First-principles data

Ba₆Bi₃O₂ (space group I4/mmm) by r²SCAN+rVV10 -> ρ_calc 6.16 g/cm³, formation energy ΔEcp relative to the most competing phases 63 meV/atom, cohesive energy per atom 4.18 eV per atom, DOS(EF) 0.54 per eV per atom
YScCoRuGa₂ (space group Pmc2₁), (011) facet by the study of a molecule's splitting in DFT (r²SCAN, on a path from the gas that only a learned potential relaxed) (remark: on the second side of (011)) -> r2SCAN E_act for surface dissociation of N₂ (gas-phase initial state) 0.00 eV
KSr₂Y₂Ge₂O₈(AsO₄) (space group I4₁/acd) by hybrid DFT (HSE06) -> calculated direct band gap 4.99 eV, calculated Eg^SOC 4.98 eV, ρ_calc 4.67 g/cm³, formation energy ΔEcp relative to the most competing phases 21 meV/atom
Zn₂P₂S₆ (space group P1̄) by r²SCAN+rVV10 -> ΔEf -0.52 eV per atom
Cd₂Ti₄N₃ (space group P6̄m2) by DFT (r2SCAN) -> elongation of the Wulff polyhedron 1, equilibrium morphology flatness 2.25, fraction of the Wulff shape covered by the predominant {hkl} family 54 %, Wulff-averaged surface energy 1.11 J/m2, formation energy ΔEf for a 5 nm crystallite -1.230 eV per atom, degree of sphericity of the equilibrium crystal habit 0.78
NaGaSi₂O₆ (space group C2/c) by hybrid DFT (HSE06) -> calculated E_gap 6.45 eV
Ca₁₂Si₃O₁₆(OH)₄ (space group P4̄2c) by DFT-PBEsol -> calculated E_gap 4.08 eV
Pb2Bi2Cu2O4TeSe (space group Pmma), (001) surface by r²SCAN+rVV10 -> γ_surf 0.21 J/m2
ZrSeS (space group P3m1) by r²SCAN+rVV10 -> mean atomic volume 24.3 Å^3/atom
La₇Se₁₀ (space group P1̄) by DFT (r2SCAN) -> bulk modulus K 42 GPa
ZrN (space group P6₃/mmc) by r²SCAN+rVV10 -> ρ_calc 7.28 g/cm³, cohesive energy per atom 7.42 eV per atom, DOS(EF) 0.101 per eV per atom; vs experimental value: ZrN (NaCl type, Fm-3m): cohesive energy = 7.52 eV per atom; ZrN (cubic, Fm-3m): density = 7.09 g/cm³ (298 K)
NaVB₂O₆ (space group Cmc2₁) by DFT (r2SCAN) -> total magnetic moment per atom 0.00 μB/atom
thortveitite-type In2Ge2O7 (space group C2/m), ion: H, by: interstitial, directions: 3 by a search for hops corrected in HSE06 (with a learned potential, which alone relaxed some or all structures) -> 3D migration barrier of interstitial H (HSE06) 0.62 eV
Mg₄Cd₄Se₃S₅ (space group P4̄m2) by LAK -> total magnetic moment per atom 0.00 μB/atom
Cu₂PdGeO₄ (space group C2/m), (401̄) facet by DFT (r2SCAN) -> γ_surf 1.02 J/m2
YbIr₂Ge₂ (space group P4/nmm), (113) facet by DFT (r2SCAN) -> γ_surf 1.49 J/m2
FeAl₁₀Mo₉O₃₀ (space group P1) by r²SCAN+U -> max. atomic moment 3.66 μ_B, net magnetization 0.00 T, E(lowest non-FM order) − E(FM) -110 meV per magnetic atom
KAuC (space group Cmcm) by DFT (r2SCAN) (remark: with spin-orbit coupling) -> formation energy ΔEcp relative to the most competing phases 32 meV/atom
Sn₂O₃ (space group R3̄) by r²SCAN+rVV10 -> mean atomic volume 16.8 Å^3/atom
Ti₂CuAuSi₂ (space group P4̄m2) by DFT (r2SCAN) -> ΔEf -0.48 eV per atom
La₂Ta₂O₇Cl₂ (space group C2/m) by DFT (r2SCAN) -> shear modulus G 59 GPa, modulus of elasticity 155 GPa
Sc₂Cr₃O₁₂ (space group Pbcn) by hybrid DFT (HSE06) -> calculated direct band gap 3.83 eV
ScAsS (space group P4/nmm) by DFT (r2SCAN) -> ρ_calc 4.62 g/cm³, formation energy ΔEcp relative to the most competing phases 59 meV/atom, cohesive energy per atom 4.80 eV per atom, DOS(EF) 0.08 per eV per atom
Ti₂W₃N₅ (space group Ama2) by DFT (r2SCAN) -> mean atomic volume 9.8 Å^3/atom
LiCu₂SbS₄ (space group I4̄), (112) facet by r²SCAN+rVV10 (remark: may be polar) -> γ_surf 0.55 J/m2
Pb₄PtIr₃O₁₄ (space group R3̄m) by DFT-PBEsol -> ΔEf -1.01 eV per atom
EuBO₃ (space group R3̄c) by hybrid DFT (HSE06) -> calculated direct band gap 2.96 eV
Zn₃BeS₄ (space group R3m), (112̄0) facet by DFT (r2SCAN) -> γ_surf 0.49 J/m2
LaMoO₄Cl (space group P2₁/c) by DFT (r2SCAN) -> mean atomic volume 16.1 Å^3/atom
HgCd₃Ta₄O₁₄ (space group R3̄m), neutral O vacancy defect (Vac_O), O-rich by hybrid DFT (HSE06) -> energy of formation 2.24 eV
Y5Ge3 (space group P63/mcm), (0001) surface by DFT (r2SCAN) -> r2SCAN E_ads(CH₄, molecular) -0.30 eV
Cs₈Hf₂Zr₂Ti₁₁GeO₃₅Te (space group P1) by hybrid DFT (HSE06) -> calculated E_gap 3.77 eV